Simulation summary

Q: What does DFT-r2SCAN give for monoclinic AgSr$_2$SbO$_6$ [P2$_1$/c]?
A: The one-dimensional r.m.s. amplitude of vibration of silver atoms at 298 K is 0.072 Å, the one-dimensional r.m.s. amplitude of vibration of strontium atoms at 298 K is 0.092 Å, the one-dimensional r.m.s. amplitude of vibration of antimony atoms at 298 K is 0.067 Å and the one-dimensional r.m.s. amplitude of vibration of oxygen atoms at 298 K is 0.096 Å.